When the (013) surface of orthorhombic Ge2SeS in Pmc21, #26 is calculated with r2SCAN+rVV10, the γ_surf is 0.37 J/m^2.
When the (010) surface of monoclinic VO2F in Cc, #9 is calculated with DFT (r2SCAN), the γ_surf is 0.30 J/m^2.